DFT results

Compound; System; Functional; Remark; Result
hydroxylated monoclinic HfO2(-111), with 2.3 terminal OH and 2.3 bridging OH per nm²; reaction O-H* + MoOCl4 → O-MoOCl3* + HCl, 1.31 nm² cell; ωB97M-V//r²SCAN+rVV10; not checked against measurements; ΔE_rxn (separated reactants → separated products) -1.18 eV
clean (100) surface of TiN; "reaction Ru(tmm)(CO)3 → Ru(tmm)(CO)2* + CO* (Ru(tmm)(CO)3 = tricarbonyl(trimethylenemethane)ruthenium) at a full inhibitor layer of p-toluidine (bound by toluidine → C7H8N* + ½ H2; 5.6 per nm²), 10 Pa gas pressure, 1.78 nm² cell"; transition-state theory on r²SCAN+rVV10; "not checked against measurements; a surface atom is drawn up, over an unknown barrier; from a constrained structure, not a true saddle; its electronic state is in doubt; the final products' energy is unknown; with estimated vibrations"; "log10 of the net turnover frequency in s⁻¹ at 150 °C, neglecting competing reactions -75.4; log10 of the net turnover frequency in s⁻¹ at 250 °C, neglecting competing reactions -61.5; log10 of the net turnover frequency in s⁻¹ at 350 °C, neglecting competing reactions -51.9"
α-cristobalite SiO2(101) slab terminated by single silanols at a coverage of 4.9 nm⁻²; "reaction Ru(PhEt)(Et-chd) → Ru(PhEt)* + Et-chd (with further changes of bonds; Ru(PhEt)(Et-chd) = (1-ethyl-1,4-cyclohexadiene)(ethylbenzene)ruthenium), slab cell with a surface area of 1.63 nm²"; rev-vdW-DF2//r²SCAN+rVV10; "not checked against measurements; other bonds change too"; "reaction energy before product desorption, relative to the separated reactants 0.58 eV; ΔE_rxn (separated reactants → separated products) 0.81 eV; energy cost of desorbing the volatile by-product 0.23 eV"
bare tungsten(110); "HfCl4 adsorbed on a full inhibitor layer of 1-octanethiol (bound by OctSH → C8H17S* + ½ H2; 6.1 per nm²), less one molecule per cell,, slab cell with a surface area of 1.48 nm²"; transition-state theory on optB88-vdW//r²SCAN+rVV10; "not checked against measurements; with estimated vibrations"; decadic logarithm of the molecular desorption rate constant in s⁻¹ at 150 °C 12.8